Simulation summary

PBE+D4 predicts that alpha-NaS has a me* of 0.38 m_e.